DFT results

compound & symmetry & theory & L* (CIELAB colour) & CIE a* & CIE b* & C* \\
\hline
Zr$_3$RuIr$_2$ & Cmmm & r²SCAN & 77 & 2 & 3 & 4 \\